Crystal; Symmetry; System; Functional; Remark; Result
ZnMnO2; P3m1, #156; (10-10) surface plane; DFT-r2SCAN; -; surface formation energy 1.05 J m-2
NaAg2Fe5S9; P21; -; DFT-r2SCAN; -; magnetic moment 0.00 Bohr magnetons per atom
YFe2OsB2; P6422; -; DFT-r2SCAN; -; magnetic moment 0.00 Bohr magnetons per atom
MnOsB2; P-6m2, #187; -; DFT-r2SCAN; -; "density ρ 11.16 g/cm^3; E_compound − E_competing phases 185 meV/atom; E_coh 6.11 eV/atom; density of states at the Fermi energy 0.39 per eV per atom"
FePS3; C2/m; -; the RPA on the spins' coupling (on r2SCAN+U's orbitals); -; RPA energy difference ΔE = E(AFM) − E(FM) -14 meV per magnetic atom
YTiO3; Cc, #9; -; r2SCAN+U; -; "density ρ 4.81 g/cm^3; E_compound − E_competing phases 43 meV/atom"
ZrTi2C; R-3m, #166; -; DFT-r2SCAN; -; "density ρ 5.29 g/cm^3; E_compound − E_competing phases 44 meV/atom; E_coh 6.19 eV/atom; density of states at the Fermi energy 0.58 per eV per atom"
Mn2HfSe4; P2/m; -; r2SCAN+rVV10; -; "maximum local magnetic moment 4.30 μ_B; magnetic polarization J 0.00 T; FM stabilisation energy against the most favourable competing order -137 meV per magnetic atom"
Ba3NiTe4; Cmcm, #63; -; DFT-r2SCAN; the magnetic order is undecided; magnetic moment 0.04 Bohr magnetons per atom
YScFe2CoIr; Cm, #8; compare: mixture; PBEsol against the same mixture relaxed again; -; formation energy with respect to competing phases (PBEsol) -15 meV/atom
TiMnH; P4/mmm; -; DFT-r2SCAN; -; formation energy from the elements -0.27 eV/atom
CuPI5; P3, #143; -; HSE06+D3; -; "calculated smallest direct gap 1.36 eV; density ρ 4.87 g/cm^3"
GeW2O7; P-1, #2; -; DFT-r2SCAN; -; atomic volume 13.3 Å3/atom
CrIr; Pmma; -; DFT-r2SCAN; -; "maximum local magnetic moment 2.39 μ_B; magnetic polarization J 0.00 T; magnitude of the spin polarisation of the Fermi-level density of states 0.00 %; FM stabilisation energy against the most favourable competing order -330.2 meV per magnetic atom"
Nb3CrMn2AlSi2; Amm2, #38; (140) surface plane; DFT-r2SCAN; -; workfunction 4.24 eV
NiFe2S3; R-3c, #167; j: 1.0, double counting: fixed, bands: r2scan, kelvin: 600; r2SCAN+DMFT at 600 K with J = 1 eV and a fixed double counting; -; spectral weight on magnetic ions normalised to the total at the poorer edge of the DMFT energy gap, assigned 0 if there is no gap or a broad band sets it 0.00 %
Mn8Si; P21/m, #11; -; DFT-r2SCAN; -; formation energy from the elements -0.09 eV/atom
RbInO2; I-42d; (101) surface; r2SCAN+rVV10; -; valence band maximum below the vacuum level 3.64 eV
Pt2CrTiO6; P2/m, #10; -; r2SCAN+U; the magnetic order is undecided; magnetic moment 0.00 Bohr magnetons per atom
Cu2MnV3S8; R3m; -; r2SCAN+rVV10; -; atomic volume 16.9 Å3/atom
Ta3N4; Pnma, #62; -; DFT-r2SCAN; -; "density ρ 13.80 g/cm^3; E_compound − E_competing phases -7 meV/atom; E_coh 7.46 eV/atom; density of states at the Fermi energy 0.19 per eV per atom"
Sr4CoPd3; Amm2, #38; -; DFT-r2SCAN; -; B_0 38 GPa
Tl2Sb4S; P-3m1; -; r2SCAN+rVV10; -; atomic volume 31.7 Å3/atom
ilmenite silver antimonate; R-3, #148; -; r2SCAN+rVV10; -; "density ρ 6.77 g/cm^3; E_coh 4.08 eV/atom"